[r2SCAN] MnFeGa₂ [P4/mmm]: shear modulus of elasticity = 64.5 GPa, E-modulus = 165 GPa, transverse contraction ratio = 0.27, ρ = 7.74 g/cm^3, incompressibility K = 122 GPa, universal elastic anisotropy (A_U) = 1.2